Computed values

Compound  Case  Method  Remark  Result
clean Mo(110)  reaction C2H5S* → C2H5* + S* at a full inhibitor layer of diethyl sulfide (bound by Et2S → C2H5S* + C2H5*; 2.6 per nm²), A = 1.54 nm² per cell  transition-state theory on optB88-vdW//r2SCAN+rVV10  r2SCAN+rVV10 missed its lab check on layers' densities and losses; other bonds change too; the products may lie far above their lowest places; the reference surface relaxed to a lower form  log10 of the reverse rate constant in s⁻¹ at 250 °C 4.5
Ga-Zn-O in the amorphous phase (Ga:Zn at. ratio 5:1)  O atom (bonded to 3 Ga; 3.79 Å from the defect) at an O vacancy holding one H (charge +1; as H on metal; the missing O was bonded to 3 Ga; nearest metals Ga at 1.8 Å, Ga at 2.0 Å, Ga at 2.0 Å, Zn at 3.2 Å and Ga at 3.4 Å)  r2SCAN  such values missed their lab check; a learned potential made the glass; includes a lasting rearrangement of the glass  ¹⁷O quadrupole coupling constant (C_Q) 6.37 MHz; electric field gradient asymmetry parameter 0.29
w-ZnO:Mg with Mg at 33.3% of cation sites  (0001) film, ε<sub>xx</sub> = ε<sub>yy</sub> = -3%, single SQS cell (Zn<sub>32</sub>Mg<sub>16</sub>O<sub>48</sub>)  r2SCAN  not checked against measurements  v<sub>L</sub> along c at constant D 7.53 km s⁻¹
O2 adsorbed on W(110)  -  RPBE//rev-vdW-DF2  the same calculation in rev-vdW-DF2 missed its lab check; some starts fell apart, so it may be short-lived  chemisorption or physisorption energy (negative if bound) -1.17 eV; ΔE<sub>form</sub> (ref. H<sub>2</sub>O(g) and H<sub>2</sub>(g)) 3.55 eV